Computed values

At the r2SCAN level, Y$_{4}$GaScN$_{6}$ (C2/m, no. 12) (remark: doubtful: the cell and its end members may not have kept one structure) shows an excess enthalpy over a mechanical mixture of C2/m Y$_{5}$ScN$_{6}$ and C2/m Ga$_{5}$ScN$_{6}$ of 87.85 meV atom⁻¹.